First-principles data

[rev-vdW-DF2] *N2O → *N2 + *O on CH2CHCH2*-precovered Rh(111), 3.0 CH2CHCH2* nm⁻², slab cell with a surface area of 1.01 nm² (remark: not checked against measurements): reaction energy (each species adsorbed separately) = -2.34 eV
[HSE06 on r2SCAN geometries] amorphous Ga-Zn oxide (Ga:Zn = 1:5), O atom (bonded to 1 Ga and 2 Zn; 3.67 Å from the defect) at an O vacancy (charge +2; the missing O was bonded to 2 Ga and 1 Zn; nearest metals Ga at 1.9 Å, Zn at 2.2 Å, Zn at 3.3 Å, Zn at 3.5 Å and Zn at 3.5 Å) (remark: such values missed their lab check; a learned potential made the glass; includes a lasting rearrangement of the glass): quadrupole coupling C_Q of ¹⁷O = 5.55 MHz